When an O atom (bonded to 1 In and 2 Zn; 3.29 Å from the defect) at interstitial H (charge -1; as H on metal; nearest metals In at 1.7 Å, Zn at 2.8 Å, Ga at 3.6 Å and Ga at 3.8 Å) in amorphous InGaZnO4 with a low mass density of 4.75 g cm⁻³ is calculated with LAK on r²SCAN geometries (remark: such values missed their lab check; a learned potential made the glass; usually not the lowest form at this charge), the quadrupole coupling C_Q of ¹⁷O is 4.42 MHz.